First-principles data

Compound & Symmetry & Theory & Enthalpy of formation [eV atom⁻¹] & measured \\
\hline
CdGeI & P-3m1 & r2SCAN+D4 & -0.30 & - \\
titania & P4$_{2}$/nmc, #137 & r2SCAN+rVV10 & -3.27 & TiO2 (rutile, P42/mnm): formation enthalpy = -226 kcal/mol, or -3.27 eV/atom (298 K) \\